DFT results

| compound | space group | case | method | density of states within about 0.4 eV of the Fermi level [states/eV per atom] |
|---|---|---|---|---|
| Zr4C2SbS | P-6m2 | - | AM05 | 0.389 |
| AlIn5N3P3 | #156 | neutral In_P (site 3 of 3), 36 atoms per supercell | DFT-LDA | 0.162 |